{"compound": "a-Al2O3 (7.2 OH/nm²)", "system": "inhibitor layer of methanesulfonic acid (bound by MeSO3H + OH* → CH3SO3* + H2O), 0.9 molecules per nm² in a 1.11 nm² surface cell", "method": "r2SCAN+rVV10", "remark": "one patch of a glass that a learned potential made; the slab has a lower form", "mean d_O-Al at the adsorbate-surface interface [Å]": 1.84, "average Bader partial charge of the largest surface-bound fragment of a molecule [e]": -0.90, "change in the surface-normal dipole moment per cell compared with the uninhibited surface, positive if its positive end is on the vacuum side [e Å]": 0.22}